| Crystal | Space group | System | Functional | Calculated E$_{g}$^dir [eV] |
|---|---|---|---|---|
| Al$_{2}$CS | R3m | +1% uniaxial strain along [1-100], other dimensions held | DFT (PBEsol) | 1.641 |